clean (10-10)-oriented AlN surface, surface Al atom (bonded to 3 N, and to C of the adsorbate; level with the adsorbate-free surface's top heavy atom; one of 2 alike) beside intact adsorbed RuCp2, adsorbate coverage of 1.08 per nm² by r2SCAN+rVV10 (remark: partly dissociated, with a bond stretched by over 18%) → d_min(Al–N) 1.80 Å, distance from Al to its farthest bonded N neighbor 1.89 Å, Al–C(ads) bond length 2.31 Å